* CoP$_{3}$W$_{2}$ (C2/m, no. 12): r2SCAN magnetization M 0.00 Bohr magnetons per atom
* Y7Fe2Te2 (Imm2): r2SCAN magnetization M 0.00 Bohr magnetons per atom
* O$_{10}$Re$_{2}$Yb$_{3}$ (C2/m, no. 12): r2SCAN magnetization M 0.13 Bohr magnetons per atom
* MnNiSb6 (C2/m): r2SCAN magnetization M 0.00 Bohr magnetons per atom
* In$_{2}$LiSr$_{3}$ (P-3m1, no. 164): r2SCAN magnetization M 0.01 Bohr magnetons per atom
* AuCrPd$_{4}$ (Pmmm, no. 47): r2SCAN magnetization M 0.00 Bohr magnetons per atom
* Cl$_{5}$CoGd$_{4}$ (C2/m, no. 12): r2SCAN+rVV10 magnetization M 0.00 Bohr magnetons per atom
* PdPO$_{4}$·H$_{2}$O (C2/c, no. 15): r2SCAN magnetization M 0.00 Bohr magnetons per atom
* Y3Co13B2 (P6/mmm): r2SCAN magnetization M 0.97 Bohr magnetons per atom
* NiO$_{6}$SbV (P-31c, no. 163): r2SCAN+U magnetization M 0.00 Bohr magnetons per atom
* Ba$_{4}$InO$_{8}$Re (Cmmm, no. 65): r2SCAN magnetization M 0.00 Bohr magnetons per atom
* F$_{9}$Mn$_{2}$Tl$_{3}$Zn (P-3m1, no. 164): r2SCAN+U magnetization M 0.00 Bohr magnetons per atom
* Ti9Cr4Ni (P63/mmc): r2SCAN magnetization M 0.11 Bohr magnetons per atom
* AgUI6 (P-31m): r2SCAN+rVV10 magnetization M 0.00 Bohr magnetons per atom
* AlCrMn (P3m1, no. 156): r2SCAN magnetization M 0.00 Bohr magnetons per atom
* NaNpPb$_{2}$Te$_{4}$ (P2/m, no. 10): r2SCAN+rVV10 magnetization M 0.00 Bohr magnetons per atom
* CaBi15Ti12O48 (P1): r2SCAN magnetization M 0.01 Bohr magnetons per atom
* Br$_{2}$Cl$_{2}$MnNa$_{2}$ (Cmmm, no. 65): r2SCAN+U+rVV10 magnetization M 0.00 Bohr magnetons per atom
* Ru$_{2}$V$_{2}$Y (I4/mmm, no. 139): r2SCAN magnetization M 0.00 Bohr magnetons per atom
* MoPt6Au (P4/mmm): r2SCAN magnetization M 0.00 Bohr magnetons per atom
* GaLaY (Pnma, no. 62): r2SCAN magnetization M 0.33 Bohr magnetons per atom
* Cl$_{9}$Cs$_{3}$Nb$_{2}$ (P6$_{3}$/mmc, no. 194): r2SCAN+rVV10 magnetization M 0.00 Bohr magnetons per atom
* CeO$_{2}$TeY (I4mm, no. 107): r2SCAN magnetization M 0.20 Bohr magnetons per atom
* Cu$_{2}$F$_{9}$NiTl$_{3}$ (P-3m1, no. 164): r2SCAN+U magnetization M 0.00 Bohr magnetons per atom